DFT results

crystal	space group	case	theory	result
triclinic C$_8$H$_6$I$_4$	P$\bar{1}$	-	HSE06+D3(BJ)	computed smallest direct gap 3.477 eV; orientationally averaged effective hole mass (harmonic average) 1.165 m0
triclinic Sr$_{10}$N$_4$SeS$_3$	P1	-1% biaxial strain in the (010) plane	rev-vdW-DF2	computed smallest direct gap 0.882 eV